- AgInS5Zn3 in P1, at 1 gigapascals: DFT-PBEsol (remark: doubtful) static dielectric constant 9.5
- CdPb4S5 in R-3m: DFT-HSE06 (remark: without LO-TO splitting) top zone-centre optical mode 246 cm^-1